Simulation summary

Calculations on Ta5Ni (C2/m) with r²SCAN yield a modulus of rigidity (G) of 65 GPa and an E-modulus of 176 GPa.
Calculations on the (0001) facet of trigonal Fe₂Co₃Ge (P3̄m1) with r²SCAN yield a surface energy γ of 2.20 J/m².
With r²SCAN, we obtain for the (123̄0) facet of hexagonal TlMo₃Se₃ (P6₃/m) a surface energy γ of 0.18 J/m².
Calculations on α-copper indium diselenide with HSE yield a computed band gap of 0.75 eV. Experimentally, CuInSe2 (I-42d) has a band gap of 1.04 eV (298 K).
Calculations on the (010) facet of monoclinic Ag₂MgGeS₄ (Pc) with r²SCAN (remark: on (010), next to Mg and S) yield a r2SCAN activation energy for H₂ dissociation from the gas phase of 1.266 eV, an Ea(H₂* dissociation, r2SCAN) of 1.38 eV, an ETS(H₂ dissociation, r²SCAN) of 1.27 eV and an adsorption energy ΔE_ads of H₂ dissociated into neighboring fragments, calculated with r2SCAN of 1.18 eV.
Calculations on trirutile Ta₂VO₆ with r2SCAN+U yield a net magnetization of 0.00 Bohr magnetons per atom.
Calculations on orthorhombic Cs₂AuPS₄ (Pbcm) with r²SCAN yield a bulk modulus B of 13 GPa.
With r2SCAN+rVV10, we obtain for monoclinic SrAlSiN₃ (Cc) (remark: no self-trapped carrier was found) a stabilisation energy of the self-trapped hole relative to the delocalised hole of 0.00 eV.
Calculations on the (11-20) surface of Ti2Cr3Si (P63/mmc) (no spin) with r²SCAN yield an electron work function of 3.85 eV.
With r²SCAN, we obtain for the (201̄) facet of monoclinic Ga₄TiO₈ (C2/m) an energy of adsorption of H₂O at a metal or metalloid ion site of -1.34 eV, an energy of adsorption of NH₃ at a metal or metalloid ion site of -1.51 eV and an E_ads(H₂O) − E_ads(NH₃) on a metal or metalloid ion of 0.16 eV.
Calculations on tetragonal Cu₂MgGeTe₄ (I4̄2m) with HSEsol yield a ΔEf of -0.38 eV per atom.
Calculations on the Au interstitial in vysotskite (palladium sulfide) with a hydrogen-like model (on r2SCAN's band mass) (remark: a hydrogen-like estimate) yield a depth of the donor charge transition level from the CBM of 0.02 eV.